Simulation summary

Crystal  Space group  System  Theory  Computed max. energy gap near EF [eV]  Computed occupied-unoccupied gap [eV]
HfTiGe2O8  Pmmm  -  HSE12+SOC  3.542  3.542
RbCl₂F  Cm  Br_F, site fraction 1/9  r2SCAN0  4.836  4.836